Calculated properties

Compound	Case	Theory	Remark	Result
Si0.5Ge0.5(100)-(2×1), with one H on each dimer atom	etch step (*Si)GeF3 + HF(g) → *SiH + GeF4(g) (HF breaking the last Ge-Si back bond; once the site has reacted with 2 HF), at a site where one Ge atom starts bonded to F at 1.72, F at 1.74, F at 1.74, Si at 2.39 Å, 1.22 nm² cell	r²SCAN+rVV10	not checked against measurements; one random arrangement of the alloy	adsorption energy before reaction (negative if bound) -0.42 eV; reaction energy from the separated reactants to the separated products 0.25 eV; reaction energy to the adsorbed products, referenced to the separated reactants, excluding desorption -0.10 eV; energy to desorb the gaseous product 0.35 eV
bare amorphous HfO2 surface	etch step *Hf + *OH + HBr(g) → *Hf-Br + H2O(g) (HBr turning OH into H2O; once the site has reacted with 1 HBr), 1.19 nm² slab cell	RPBE//r²SCAN+rVV10	not checked against measurements; one patch of a glass that a learned potential made	adsorption energy before reaction (negative if bound) -0.08 eV; reaction energy from the separated reactants to the separated products 1.31 eV; ΔE_rxn (separated reactants → separated products, most favourable site found) 0.64 eV; reaction energy to the adsorbed products, referenced to the separated reactants, excluding desorption 1.04 eV